Formula & Symmetry & System & Method & Remark & Result \\
\hline
V3Co & Pm-3n & - & PBEsol & - & near-Fermi-level density of states (DOS, window half-width ≈ 0.2 eV) 0.783 states/eV per atom \\
LaO$_{2}$TeY & I4mm, #107 & - & SCAN+rVV10 & - & m$_{h}$* (harmonic average over directions) 0.484 m0 \\
Al$_{3}$As$_{4}$B$_{3}$Sb$_{2}$ & P3m1, #156 & (0001) plane strained biaxially by -0.75% & AM05 & doubtful: the k-mesh, or the interpolation on it, may be too coarse & E$_{strained}$ − E$_{unstrained}$ 0.532 meV/atom; direction-averaged in-plane stress σ$_{ip}$ (positive for tension) -0.871 GPa \\
Si5C4Ge & I-4 & - & PBEsol & - & minimum optical phonon frequency ω$_{min}$ at the Γ point (imaginary modes negative) 217.9 cm-1; κ$_{l}$,avg (300 K) 95.30 W m-1 K-1; in-plane (⊥ c) lattice thermal conductivity at 300 K 94.19 W m-1 K-1; κ$_{L}$,c(300 K) 97.50 W m-1 K-1; average κ$_{L}$ at 300 K (isotopically pure) 109.3 W m-1 K-1 \\
AgCuHfMgTe$_{4}$ & I$\bar{4}$, #82 & - & B3PW91 & doubtful: it includes the strain energy of another functional's geometry & alloy formation enthalpy from the I$\bar{4}$2m parent compounds MgCu$_{2}$HfTe$_{4}$ and MgAg$_{2}$HfTe$_{4}$ -1.290 meV/atom \\
MoPt$_{6}$Zn & P4/mmm, #123 & - & PET-OMAD-S (machine-learned potential) & - & K$_{0}$ 252 GPa \\
CdCsLiS$_{2}$ & P3m1, #156 & - & WC & - & calculated E$_{g}$^dir 1.553 eV \\
AgPtTaZn & I$\bar{4}$m2, #119 & - & PBEsol & - & K$_{0}$ 196 GPa \\